According to r2SCAN+rVV10, the (102) Ga4GeSb2Te surface (I-4, tetragonal) has a surface energy per unit area of 0.71 J/m².